Simulation summary

formula, case, functional, remark, result
interstitial O in amorphous Ga2O3, "at a site where it rests at charge 0 as a peroxide ion, with O bonded to Ga at 1.88 Å, Ga at 2.08 Å, and O bonded to Ga at 1.88 Å, Ga at 2.01 Å", HSE06, "a learned potential made the glass; not checked against measurements, and a related check on crystals missed; the RPA puts such levels lower in energy; one site in one model", transition level (0/2-) below Ec 1.91 eV
iPrOH adsorbed on amorphous Al2O3 with 7.2 F per nm², associative (non-dissociative) adsorption at 0.90 nm⁻², RPBE-D3//r2SCAN+rVV10, "not checked against measurements; one small patch, and a learned potential made the glass; the surface is metastable, as it has a lower form", E_ads (negative for stable adsorption) -1.54 eV
"AlMe2(OiPr) adsorbed on hydroxylated monoclinic HfO2(-111), with 2.3 terminal OH and 2.3 bridging OH per nm²", associative (non-dissociative) adsorption at 0.76 nm⁻², HSE06-D3//r2SCAN+rVV10, "not checked against measurements; counts from the monomer, though the vapour can be largely dimers", E_ads (negative for stable adsorption) -3.32 eV
germanium, "oxygen–sulfur complex (O_{i}–S_{Ge}), at the measured lattice, charge 0, C1 symmetry, local vibrational mode: the 4th highest of 4", r²SCAN, -, mode kinetic energy fraction on the defect S 0.40; mode KE fraction on one Ge (1.75 Å from defect O) 0.24; normalised kinetic energy distribution (KED) weight of the Ge atom contributing more to the mode out of 2 nearby 0.08; fraction of the mode's kinetic energy on a nearby Ge atom (smaller contribution of 2 such atoms) 0.07; mode KE fraction on one Ge (2.32 Å from defect S) 0.07; angular deviation from ⟨110⟩ of the motion of the sulfur atom in the defect 20 deg
dissociation of adsorbed CH2NH into CH2N* and H* on Si-terminated t-WSi2(112) (tetragonal), -, harmonic transition-state theory on r2SCAN+rVV10//rev-vdW-DF2, the same calculation in rev-vdW-DF2 missed its lab check on barriers, log10 of the forward rate coefficient in s⁻¹ at 200 °C -0.2; log10 of the forward rate coefficient in s⁻¹ at 300 °C 2.1; log10 of the forward rate coefficient in s⁻¹ at 400 °C 3.7; log10 of the backward rate constant in site⁻¹ s⁻¹ at 300 °C and unit coverages -1.2; log10 of the reactive sticking coefficient at 300 °C 0.0
"initially bare Al(110), after adsorbing 8.9 O per nm²", 0.90 nm² cell, r2SCAN+rVV10, "a rebuilt layer, which a real surface needn't reach; from a provisional projection", "initial-state average ICOHP of the back bonds to Al left unbroken, for surface Al that gains 1 added O neighbours -1.97 eV; mean ICOHP per intact Al–Al back bond in the modified surface, surface Al carrying 1 added O -1.95 eV"
"BuSH adsorbed on bare θ-TaN(0001), ending in Ta", associative (non-dissociative) adsorption at 1.12 nm⁻², r2SCAN+rVV10, "the surface is metastable, as it has a lower form; at best metastable, as a reacted form is lower in r2SCAN+rVV10", deformation energy of the surface 0.08 eV; adsorbate distortion energy 0.13 eV; interaction energy of the strained adsorbate and surface in the distortion/interaction analysis -2.80 eV; nonlocal dispersion component of E_ads -0.55 eV
tetragonal (P4mm) BaTiO3(001) sandwiched between short-circuited Pd(001) electrodes, "16 cation planes thick, ending in TiO2 below and BaO above, fcc Pd strained to fit the film, abrupt single-domain model, polarized toward the top interface, reached by spontaneous reversal from the opposite polarity, at the interface that the polarization points toward", r2SCAN+rVV10, not checked against measurements, interlayer spacing between the last cation layer of the film and the first electrode layer 2.89 Å; buckling of the interfacial electrode plane 0.15 Å; area-normalized Bader charge of the adjacent half-electrode -1.44 e/nm²; average net charge on the film's outermost oxygen atoms from Bader analysis -1.23 e; height of the film's outermost O atom relative to its last cation plane -0.14 Å
free pair of neutral cesium and rhenium atoms, "lowest-energy state found, zero impact parameter, as a function of c.m. collision energy", scalar-relativistic ωB97M-V, "not checked against measurements; lacks spin-orbit coupling, which matters here", internuclear separation at closest approach for E = 1 eV 2.435 Å; internuclear separation at closest approach for E = 3 eV 2.144 Å; internuclear separation at closest approach for E = 10 eV 1.836 Å; internuclear separation at closest approach for E = 30 eV 1.577 Å; internuclear separation at closest approach for E = 100 eV 1.282 Å
single N-for-O substitution in a low-density model of amorphous InGaZnO4 at 5.24 g/cm³, "O site, originally CN = 4 with r(Ga–O) = 1.86, 1.90 Å and r(Zn–O) = 2.03, 2.27 Å", r²SCAN, "a learned potential made the glass; not checked against measurements, and a related check on crystals missed; a single hole may be bound too weakly; one site in one model; includes a lasting rearrangement of the glass; the holes would rather be in the valence band", donor level (+/0) below Ec 1.46 eV; donor level (+/0) above Ev -0.11 eV
exchange reaction MoOCl4(g) + Si2H6(g) → MoH(O)Cl3(g) + SiH3SiH2Cl(g), -, transition-state theory with Eckart tunneling on r2SCAN-D4//ωB97X-D3(BJ), "not checked against measurements; part of the path wasn't followed, so the barrier may be higher", log10(k∞/cm³ molecule⁻¹ s⁻¹) at 100 °C -25.5; log10(k∞/cm³ molecule⁻¹ s⁻¹) at 200 °C -23.2; log10(k∞/cm³ molecule⁻¹ s⁻¹) at 300 °C -21.6; log10(k∞/cm³ molecule⁻¹ s⁻¹) at 400 °C -20.5
the gas-phase reaction Ta(CF3)Cl4 → TaCl4 + CF3, -, PBE0-D3(BJ), -, bond strength as the dissociation enthalpy at T = 298 K 187.8 kJ/mol; ΔS of reaction at T = 298 K and p = 1 bar 180 J/(mol K)
bare Ta(110), "ordered monolayer of the thiol C6H6S (R-SH → RS* + ½ H2, R = phenyl), 5.21 molecules per nm², 2 per cell", r2SCAN+rVV10 on rev-vdW-DF2 geometries, not checked against measurements, reaction energy per molecule relative to the uncoated surface and gas-phase molecules (negative = favorable) -3.21 eV; work function of the bare surface 5.02 eV
transition state (TS) for gas-phase formation of Hf(OSi(NH2)3)Cl3 and HCl from HfCl4 and Si(OH)(NH2)3, singlet path; second reactant: a molecular model of a silanol on nitride; surface modeled: silicon nitride, ωB97X-D3(BJ), "another of the model's groups binds in the highest saddle, which may lie too low", abs(ν_imag) 332 cm⁻¹; additional inter-reactant Hf–N bond distance 2.39 Å; order of the additional hafnium-nitrogen bond between the two reacting species from Mayer analysis 0.43; sum of Hirshfeld charges on the atoms of the first reactant -0.15 e
an isolated pair of neutral N and Cr atoms, "lowest electronic state found, classical scattering by the repulsive part of the potential, by centre-of-mass energy", scalar-relativistic MP2, not checked against measurements, momentum-transport cross section for collisions at 100 eV 1.87 Å²; momentum-transport cross section for collisions at 300 eV 1.13 Å²; momentum-transport cross section for collisions at 1000 eV 0.535 Å²; momentum-transport cross section for collisions at 3000 eV 0.219 Å²
gas-phase dissociative electron attachment e⁻ + GaMe3(OH2) → GaMe3⁻ + H2O, -, r2SCAN-D4//ωB97X-D3(BJ), not checked against measurements, thermochemical onset at 0 K 0.46 eV